DFT results

Ca2IrZn6 in P-3m1 by DFT-r2SCAN → DOS(E_F) 0.34 per eV per atom
cubic YCo4In in F-43m, cubic by DFT-r2SCAN → DOS(E_F) 1.15 per eV per atom
Ba2Ag3AuIn4 in P-4m2 by DFT-r2SCAN → DOS(E_F) 0.56 per eV per atom
tetragonal La4YP5 in I4/m, tetragonal by r²SCAN+rVV10 → DOS(E_F) 0.027 per eV per atom
cubic Pu3Pb in Pm-3m, cubic by DFT-r2SCAN → DOS(E_F) 2.31 per eV per atom
cubic Au2PdSn in F-43m, cubic by DFT-r2SCAN → DOS(E_F) 0.39 per eV per atom
tetragonal NbCuGeSi in P4/nmm, tetragonal by DFT-r2SCAN → DOS(E_F) 0.22 per eV per atom
tetragonal Sr2Pd3PtSn4 in P-4m2, tetragonal by DFT-r2SCAN → DOS(E_F) 0.44 per eV per atom